DFT results

[PET-OMAD-S (machine-learned potential)] AgTe3I (Pmna, #53), Se at the Te position (3-fold site), 1 in every 24 substituted: substitution energy = -0.1 eV
[HSE12] AlHgAuAgSc4 (C2/m, #12): density of states within about 0.4 eV of the Fermi energy = 0.464 states/eV per atom